Fe3Co5 (P3m1)
functional: DFT-PBEsol
lowest ω_opt(Γ) (< 0 if imaginary): 58.58 cm-1

CrZrCN (R3m)
functional: DFT-PBEsol
remark: not the ground state
lowest ω_opt(Γ) (< 0 if imaginary): 182.1 cm-1